Computed values

Formula; Symmetry; Method; Remark; Energy of mixing from Cs2KInBr4 and Cs2KInCl4 in the P2/m structure [meV/atom]
Cs2KInBr2Cl2; P2/m; PBEsol; doubtful: the cell and its end members may not have kept one structure; 10.54